First-principles data

crystal	space group	case	theory	remark	result
Ca<sub>2</sub>ZrBiO<sub>6</sub>	P2<sub>1</sub>/c, #14	-	PBEsol	-	crystallographic density D<sub>x</sub> 5.845 g/cm3; average nearest-neighbor distance ⟨d<sub>NN</sub>⟩ 2.149 Å; unit cell dimension a 5.644 Å; b lattice parameter 5.885 Å; c lattice constant 9.910 Å; conventional-cell β 124.7 degrees
Sr10N4SeS3	P1	-1% biaxial strain in the (010) plane	HSE03	-	calculated band gap 1.5 eV
TiTaCu5Pt	Pmm2	-3.6% biaxial strain in the (001) plane, other dimensions held	MS-PBEl	-	D(E) averaged from about 0.2 eV below to about 0.2 eV above E<sub>F</sub> 0.609 states/eV per atom
Fe<sub>3</sub>Co<sub>3</sub>Ni<sub>2</sub>	Fmmm, #69	-	r2SCAN	doubtful: it relaxed to a cell whose proportions differ from the given one's by over 8%	calculated band gap 0.0 eV